{"compound": "KHCl2", "space_group": "P2_1/m, monoclinic", "method": "RPA@r2SCAN", "remark": "doubtful: it includes the strain energy of another functional's geometry", "ΔEf [eV atom⁻¹]": -1.4}